Computed values

compound	space group	theory	remark	ΔHf [eV atom⁻¹]
NbV2Al	I4/mmm, tetragonal	TM	-	-0.12
ordered Si0.25Ge0.75SSe	P1, triclinic	r2SCAN+D3(BJ)-ATM	doubtful: it includes the strain energy of another functional's geometry	-0.45